DFT results

Q: What does HSE give for a •As≡Ga3 dangling bond with an added F, near the interface of HfO2 on GaAs(110) (depth 1.1 Å in GaAs, interface 2 = lower (110) GaAs face meeting HfO2) (remark: one site in one model; the site was built around H, so may be tight; a lower structure may be missing; the passivant doesn't stay bonded at the defect; the defect moves or rebonds away from this site; its depth differs with its charge; not checked against measurements)?
A: The binding energy of F referenced to interstitial F (6.7 Å into GaAs), Fermi energy at the VBM of GaAs, positive = bound is 2.09 eV, the binding energy (bound if positive) versus interstitial F at a depth of 6.7 Å in GaAs, Fermi energy at mid-gap of GaAs is 2.25 eV and the E_bind(F) w.r.t. F_i 6.7 Å into GaAs, positive if bound, E_F at CBM(GaAs) is 2.25 eV.